Computed values

We ran PBEsol + Boltzmann transport with a constant relaxation time on Ni4LuAs2 (P4_2/mnm, tetragonal) (r2SCAN-relaxed structure) (remark: the same calculation in r2SCAN missed its lab check on Hall coefficients for a constant mean free path; the mean Hall coefficient's sign depends on the scattering that is assumed; so anisotropic that a polycrystal's value can lie far from the mean) and found that its ordinary low-field Hall coefficient RH for B ∥ a at 295 K (negative for electrons) is 1.24 ×10⁻¹⁰ m³/C, its ordinary Hall coefficient R0 in the low-field limit (T = 295 K, H ∥ c, negative for electrons) is 6.71 ×10⁻¹⁰ m³/C and its orientation-averaged normal Hall coefficient at 295 K (low field, negative for n-type conduction) is 3.06 ×10⁻¹⁰ m³/C.
We ran HSE06 + Boltzmann transport with a constant mean free path on A15 PtMo3 (r2SCAN-relaxed structure) (remark: the same calculation in r2SCAN missed its lab check; the lattice has imaginary phonons at 295 K in one or more functionals) and found that its normal Hall coefficient at 295 K (low field, negative for n-type conduction) is -0.169 ×10⁻¹⁰ m³/C.
When Ni2LuGe2 (I4/mmm, tetragonal) (r2SCAN-relaxed structure) is calculated with LAK + Boltzmann transport with a constant mean free path (remark: the same calculation in r2SCAN missed its lab check; the mean Hall coefficient's sign depends on the scattering that is assumed), the ordinary low-field Hall coefficient RH for B ∥ a at 295 K (negative for electrons) is 0.518 ×10⁻¹⁰ m³/C, the ordinary Hall coefficient R0 in the low-field limit (T = 295 K, H ∥ c, negative for electrons) is -0.875 ×10⁻¹⁰ m³/C and the orientation-averaged normal Hall coefficient at 295 K (low field, negative for n-type conduction) is 0.054 ×10⁻¹⁰ m³/C.
When L21 InAu2Y is calculated with r2SCAN + Boltzmann transport with electron-phonon scattering (remark: this method missed its lab check on Hall coefficients for a constant mean free path; may not be converged; the phonons aren't converged), the normal Hall coefficient at 295 K (low field, negative for n-type conduction) is 0.201 ×10⁻¹⁰ m³/C and the phonon-limited Hall mobility μH at 295 K is 0.95 cm2/V·s.
We ran PBEsol + Boltzmann transport with a constant relaxation time on alpha-ThSi2-type LaGe2 (r2SCAN-relaxed structure) (remark: the same calculation in r2SCAN missed its lab check on Hall coefficients for a constant mean free path) and found that its ordinary low-field Hall coefficient RH for B ∥ a at 295 K (negative for electrons) is -2.57 ×10⁻¹⁰ m³/C, its ordinary Hall coefficient R0 in the low-field limit (T = 295 K, H ∥ c, negative for electrons) is -9.64 ×10⁻¹⁰ m³/C and its orientation-averaged normal Hall coefficient at 295 K (low field, negative for n-type conduction) is -4.93 ×10⁻¹⁰ m³/C.
When NiGe2 (Cmce, orthorhombic) (structure relaxed with r2SCAN, axes chosen so that a > b > c) is calculated with LAK + Boltzmann transport with a constant relaxation time (remark: the same calculation in r2SCAN missed its lab check on Hall coefficients for a constant mean free path), the ordinary low-field Hall coefficient RH for B ∥ a at 295 K (negative for electrons) is 3.76 ×10⁻¹⁰ m³/C, the ordinary Hall coefficient for B ∥ b and ωcτ ≪ 1 at 295 K (RH < 0 for electrons) is -0.839 ×10⁻¹⁰ m³/C, the ordinary Hall coefficient R0 in the low-field limit (T = 295 K, H ∥ c, negative for electrons) is -1.71 ×10⁻¹⁰ m³/C and the orientation-averaged normal Hall coefficient at 295 K (low field, negative for n-type conduction) is 0.406 ×10⁻¹⁰ m³/C.
We ran LAK + Boltzmann transport with a constant relaxation time on GaAu2Mg (P6_3/mmc, hexagonal) (r2SCAN-relaxed structure) (remark: the same calculation in r2SCAN missed its lab check on Hall coefficients for a constant mean free path; so anisotropic that a polycrystal's value can lie far from the mean) and found that its ordinary low-field Hall coefficient RH for B ∥ a at 295 K (negative for electrons) is 3.22 ×10⁻¹⁰ m³/C, its ordinary Hall coefficient R0 in the low-field limit (T = 295 K, H ∥ c, negative for electrons) is 0.403 ×10⁻¹⁰ m³/C and its orientation-averaged normal Hall coefficient at 295 K (low field, negative for n-type conduction) is 2.28 ×10⁻¹⁰ m³/C.
We ran LAK + Boltzmann transport with a constant mean free path on CdCu2Ca5 (I4/mcm, tetragonal) (r2SCAN-relaxed structure) (remark: the same calculation in r2SCAN missed its lab check; a component's sign depends on the scattering that is assumed) and found that its ordinary low-field Hall coefficient RH for B ∥ a at 295 K (negative for electrons) is -0.734 ×10⁻¹⁰ m³/C, its ordinary Hall coefficient R0 in the low-field limit (T = 295 K, H ∥ c, negative for electrons) is -0.235 ×10⁻¹⁰ m³/C and its orientation-averaged normal Hall coefficient at 295 K (low field, negative for n-type conduction) is -0.568 ×10⁻¹⁰ m³/C.
When Cu8Rb3S6 (C2/m, monoclinic) (crystal structure from r²SCAN, cell edges b, c, a in order of increasing length) is calculated with PBEsol + Boltzmann transport with a constant relaxation time (remark: the same calculation in r2SCAN missed its lab check on Hall coefficients for a constant mean free path; so anisotropic that a polycrystal's value can lie far from the mean), the orientation-averaged normal Hall coefficient at 295 K (low field, negative for n-type conduction) is -4.72 ×10⁻¹⁰ m³/C.
When Bi2Pb2Te5 (P-3m1, trigonal) (r2SCAN-relaxed structure) is calculated with LAK + Boltzmann transport with a constant relaxation time (remark: the same calculation in r2SCAN missed its lab check on Hall coefficients for a constant mean free path; without dispersion, so weakly bound layers or chains may lie too far apart; its Fermi surface is small, so slight doping could change this greatly; it has a gap, or nearly one, in some functional, so may be no metal; so anisotropic that a polycrystal's value can lie far from the mean), the ordinary low-field Hall coefficient RH for B ∥ a at 295 K (negative for electrons) is 391 ×10⁻¹⁰ m³/C, the ordinary Hall coefficient R0 in the low-field limit (T = 295 K, H ∥ c, negative for electrons) is 200 ×10⁻¹⁰ m³/C and the orientation-averaged normal Hall coefficient at 295 K (low field, negative for n-type conduction) is 328 ×10⁻¹⁰ m³/C.
When InIrLi2 (F-43m, cubic) (r2SCAN-relaxed structure) is calculated with r2SCAN+SOC + Boltzmann transport with a constant relaxation time (remark: the same calculation in r2SCAN missed its lab check on Hall coefficients for a constant mean free path; the mean Hall coefficient's sign depends on the scattering that is assumed), the normal Hall coefficient at 295 K (low field, negative for n-type conduction) is 0.389 ×10⁻¹⁰ m³/C.
We ran r2SCAN+SOC + Boltzmann transport with a constant relaxation time on Li2CuAs (P63/mmc) (r2SCAN structure) (remark: the same calculation in r2SCAN missed its lab check on Hall coefficients for a constant mean free path; so anisotropic that a polycrystal's value can lie far from the mean) and found that its ordinary low-field Hall coefficient RH for B ∥ a at 295 K (negative for electrons) is -50.0 ×10⁻¹⁰ m³/C, its ordinary Hall coefficient R0 in the low-field limit (T = 295 K, H ∥ c, negative for electrons) is 18.2 ×10⁻¹⁰ m³/C and its orientation-averaged normal Hall coefficient at 295 K (low field, negative for n-type conduction) is -27.3 ×10⁻¹⁰ m³/C.